{"compound": "B2 CoTi", "space_group": "Pm-3m", "method": "PBEsol", "volume [Å³ per atom]": 13}
{"compound": "YSc2GaN4", "space_group": "Pm", "method": "PBEsol", "volume [Å³ per atom]": 14}